Computed values

Calculations on the rhombohedral SnGe3(11-20) surface (R3m, rhombohedral) (8.3-Å-thick slab passivated with hydrogen) with PBEsol yield an EA of 3.72 eV.

With PBE, we obtain for the trigonal Mg2SnZn3S3Se3(10-10) surface (P31m, trigonal) (d_slab = 18.1 Å) an EA of 3.50 eV.

With LDA, we obtain for the trigonal HgTiN2(11-20) surface (P3m1, trigonal) (d_slab = 6.9 Å) an EA of 3.47 eV.

Calculations on the orthorhombic LiMgN(001) surface (d_slab = 12.5 Å) with HSE06@PBE yield an EA of 2.32 eV.

With LDA, we obtain for a 2D sheet of tetragonal Si2CO2 (I-4m2, tetragonal) (number of layers: 3) an EA of 4.94 eV.

With PBE+D3(BJ), we obtain for a 2D sheet of rhombohedral Al2SeS (R3m, rhombohedral) (1 ML) an EA of 3.94 eV.

Calculations on a 2D sheet of VReSe3S with MS2 (remark: doubtful) yield an EA of 4.20 eV.

With PBE, we obtain for the ST12 Ge(001) surface (8.9-Å-thick slab passivated with hydrogen) an EA of 3.82 eV.